DFT results

formula  symmetry  system  theory  remark  result
bare a-InGaZnO4  -  O atom (in C2H3O2; bonded to C, and to In of the surface) of reacted acetic acid (split into C2H3O2 (on In and Zn) and H (on O)), 0.86 nm⁻² coverage  r2SCAN ΔSCF on r2SCAN+rVV10 geometries  not checked against measurements; one small patch, and a learned potential made the glass; other products may be lower  O 1s core-level shift with respect to C-bound O in gaseous AcOH -0.20 eV; O 1s initial-state shift vs. C-bound O in AcOH(g) 1.60 eV; O 1s BE shift due to final-state effects, referenced to O bound to C in AcOH vapor -1.80 eV
alpha-quartz SiO2  P3221  Hg on Si's site, charge -2, atom: O with 1 Si at 1.57 Å and 1 Hg at 2.13 Å, 2.1 Å from the defect  r2SCAN ΔSCF  such values missed their lab check  O 1s core-level shift (CLS) referenced to the ideal bulk crystal -4.11 eV; O 1s BE shift due to initial-state effects, relative to the perfect lattice -3.13 eV; final-state term of the O 1s CLS (referenced to the defect-free bulk) -0.98 eV